| Formula | Space group | Theory | Result |
|---|---|---|---|
| Na4Sb3Br3 | Cm | PET-OMAD-S (machine-learned potential) | lowest Γ-point phonon frequency excluding acoustic modes (imaginary reported as negative) -50.81 1/cm |
| ordered LiCl0.75Br0.25 | C2/m | HSE06@PBE | calculated band-gap energy 6.8 eV |